Calculated properties

a-InGaZnO4 at a low density of 5.24 g/cm³, In atom (bonded to 6 O; 3.39 Å from the defect) at an O vacancy holding one H (charge -1; as H on metal; the missing O was bonded to 2 Ga and 1 Zn; nearest metals Ga at 1.4 Å, Ga at 1.4 Å, Zn at 1.9 Å, Ga at 3.8 Å and In at 3.8 Å) by r2SCAN (remark: such values missed their lab check, which had only other elements; a learned potential made the glass; metals trap two of the electrons, and in HSE06 such forms are almost never as stable as charge +1) → quadrupole coupling C_Q of ¹¹⁵In -128 MHz, field-gradient asymmetry η 0.87